* layer of (100)-oriented o-HfO2 with an amorphous SiO2 underlayer, Si atom (bonded to 4 O at 1.60 to 1.67 Å; 2.3 Å from the defect's centre; 1.7 Å into the amorphous SiO2 from the interface) at interstitial H (charge +1; 1.4 Å into the amorphous SiO2 from the interface) in a stack: r²SCAN ΔSCF on HSE06 geometries (remark: atoms' shifts narrowly missed their lab check; one small model of the interface; the frozen core made Si's shifts 12% too large in test molecules) ΔBE(Si 2p) vs. the interior mean of defect-free amorphous SiO2 0.50 eV
* SiO2 on Si(111), Si atom (bonded to 4 O at 1.60 to 1.63 Å; 3.7 Å from the defect's centre; 1.7 Å into the amorphous SiO2 from the interface) at interstitial H (charge 0; spin moment 1 μB; 2.0 Å into the amorphous SiO2 from the interface) in a stack: r²SCAN ΔSCF on HSE06 geometries (remark: atoms' shifts narrowly missed their lab check; one small model of the interface; the mean of any spin-split line; a bond of the stack has broken; the frozen core made Si's shifts 12% too large in test molecules) ΔE_B(Si 2p) relative to the same atom in the defect-free system 0.01 eV
* Si(001)/SiO2/HfO2 stack, Si atom (bonded to 3 O at 1.61 to 1.63 Å and 1 Si at 2.38 Å; 1.3 Å from the defect's centre; 2.3 Å into the amorphous SiO2 from the SiO2/HfO2 interface nearest the channel's upper face) at an O vacancy (charge 0; 2.1 Å into the amorphous SiO2 from the SiO2/HfO2 interface nearest the channel's upper face) in a stack: r²SCAN ΔSCF on HSE06 geometries (remark: atoms' shifts narrowly missed their lab check; one small model of the interface; the frozen core made Si's shifts 12% too large in test molecules; includes this model's interface dipole) Si 2p core-level binding-energy shift ΔE_B from the average peak position inside the pristine silicon 3.04 eV
* 4H-SiC (P63mc), Si on C's site next to Ti on Si's site, 4H polytype, charge 0, on the C site with 4 Si at 1.89 Å and the Si site with 4 C at 1.88 to 1.89 Å, atom: Si with 3 Si at 2.17 to 2.18 Å and 1 Ti at 2.35 Å, part of the defect: HSE06 ΔSCF on r²SCAN geometries (remark: such values missed their lab check; the frozen core may make Si's shifts 10 to 20% too large) Si 2p BE shift referenced to the mean over Si sites in the pristine host -3.23 eV
* amorphous InGaZnO4 with an amorphous SiO2 overlayer, Si atom (bonded to 3 O at 1.58 to 1.69 Å and 1 F at 1.61 Å; bonded to the added F; 0.3 Å into the amorphous SiO2 from the interface) at an O vacancy with added H and F (charge +2; 0.3 Å into the amorphous InGaZnO4 from the interface) in a stack: HSE06 ΔSCF (remark: atoms' shifts narrowly missed their lab check; one small model of the interface; includes a wider rearrangement of the stack; the frozen core made Si's shifts 12% too large in test molecules) ΔBE(Si 2p) vs. the interior mean of defect-free amorphous SiO2 0.99 eV
* Si3N4 on the polar faces of Al0.25Ga0.75N, Si atom (bonded to 3 N at 1.75 to 1.85 Å and 2 Si at 2.28 to 2.48 Å; 1.3 Å from the defect's centre; 4.7 Å into the amorphous Si3N4 from the interface at the N face (000-1) of Al0.25Ga0.75N) at an N vacancy (charge -1; 5.3 Å into the amorphous Si3N4 from the interface at the N face (000-1) of Al0.25Ga0.75N) in a stack: PBEsol ΔSCF on HSE06 geometries (remark: atoms' shifts narrowly missed their lab check; one small model of the interface; the frozen core made Si's shifts 12% too large in test molecules) ΔBE(Si 2p) vs. the interior mean of defect-free amorphous Si3N4 -1.77 eV, initial-state contribution to the Si 2p core-level shift relative to the mean line position inside defect-free amorphous Si3N4 -1.34 eV, final-state contribution to the Si 2p core-level shift relative to the mean line inside defect-free amorphous Si3N4 -0.43 eV
* SiO2 with an underlying Si3N4 layer, Si atom (bonded to 3 O at 1.60 to 1.62 Å and 1 N at 1.69 Å; 4.2 Å from the defect's centre; 0.4 Å into the amorphous SiO2 from the interface) at interstitial O (charge 0; 0.5 Å into the amorphous Si3N4 from the interface) in a stack: PBEsol ΔSCF on HSE06 geometries (remark: atoms' shifts narrowly missed their lab check; one small model of the interface; the frozen core made Si's shifts 12% too large in test molecules; includes this model's interface dipole) ΔBE(Si 2p) vs. the interior mean of defect-free amorphous Si3N4 0.62 eV, initial-state contribution to the Si 2p core-level shift relative to the mean line position inside defect-free amorphous Si3N4 -0.05 eV, final-state contribution to the Si 2p core-level shift relative to the mean line inside defect-free amorphous Si3N4 0.67 eV
* (001)Si/Si4O5N2 structure, Si atom (bonded to 4 Si at 2.31 to 2.35 Å; 2.8 Å from the defect's centre; 5.1 Å into the Si from the interface) at interstitial H (charge +1; 5.4 Å into the Si from the interface) in a stack: PBEsol ΔSCF on HSE06 geometries (remark: atoms' shifts narrowly missed their lab check; one small model of the interface; the frozen core made Si's shifts 12% too large in test molecules) ΔE_B(Si 2p) relative to the same atom in the defect-free system 0.35 eV, initial-state Si 2p binding energy shift relative to the same atom in the defect-free structure 0.36 eV, final-state relaxation contribution to the Si 2p BE shift vs. the same atom with no defect -0.01 eV